Simulation summary

InAlN₂ in I4̄2d, no. 122, (110)-oriented surface, thickness t = 6.6 Å; PBE0@PBE; computed band gap 2.75 eV; vs measured: Al0.5In0.5N (alloy, wurtzite, P63mc): optical gap 2.56 eV (film, sputtered on sapphire, degenerate n-type 10^20-10^21 cm-3, Burstein-Moss shifted)
In₄Ga₄As₃P₅ in Amm2, no. 38; PET-OMAD-S+D3(BJ) (machine-learned potential); volume per atom 22.9 Å^3/atom
W (tungsten) in Im3̄m, no. 229, (111)-oriented surface, thickness t = 10.1 Å; DFT (PBE); average nearest-neighbor distance ⟨dNN⟩ 2.611 angstrom; separation of the film's two opposite outermost atomic planes 8.633 angstrom; shortest interatomic distance 2.493 angstrom
α-quartz SiO2 in P3221, (0001) surface, 16.3 Å film; DFT (PBEsol); average nearest-neighbor distance ⟨dNN⟩ 1.604 angstrom; separation of the film's two opposite outermost atomic planes 15.43 angstrom; shortest interatomic distance 1.519 angstrom